Calculated properties

| crystal | space group | system | theory | result |
|---|---|---|---|---|
| RhBO₃ | #167 | - | PET-OMat-S (machine-learned potential) | G_Hill 109.3 GPa; E_Hill 278.1 GPa; elastic modulus C11 416.2 GPa; elastic modulus C12 136.2 GPa; elastic modulus C13 137.7 GPa; elastic modulus C33 236.8 GPa |
| LaH2Br | R-3m | on the lattice of LaH2I | DD-r2SCANH | calculated direct band gap 4.351 eV |
| BaSrScTiO₆ | #216 | - | r2SCAN | cell volume per atom 13 A^3/atom |
| TmMn2Ge2 | I4/mmm | - | HSE06 | calculated band gap 0.0 eV |
| TaPt₂Pd | #59 | +1.6% biaxial strain in the (001) plane | PBEsol | cell volume per atom 15 A^3/atom |
| NbCoSi | #189 | - | PBEsol | ρ 7.567 g/cm³; average nearest-neighbor distance 2.383 Å; unit-cell parameter a 6.160 Å; c lattice constant 3.604 Å; mean distance d_avg of the 12 nearest atoms from the Si site 2.650 Å |
| Zn₂Hg₂SSe₃ | #156 | - | LDA | formation energy from the elements -0.4 eV atom⁻¹ |
| Au₂TaSe | #166 | - | HISS | calculated band gap 0.0 eV |
| C₂CuN₂Se₂ | #12 | - | rVV10 | cell volume per atom 18 A^3/atom |
| C₁₂H₁₆NiO₂S₈ | #2 | - | HSE06+D3(BJ) | calculated direct band gap 0.957 eV; hole eff. mass (directional harmonic avg.) 1.312 m₀ |
| MoTiSe₃Te | #8 | on the lattice of HfTiSe3Te | r2SCAN-L | electronic density of states near the Fermi level (within about 0.2 eV) 0.878 states/eV per atom |
| ζ-Fe2N-type CV₂ | - | +1% uniaxial strain along [100] | PBEsol | electronic density of states near the Fermi level (within about 0.4 eV) 0.674 states/eV per atom; total energy per atom referenced to zero strain 0.876 meV per atom; stress along the uniaxial loading direction (positive for tension) 3.199 GPa |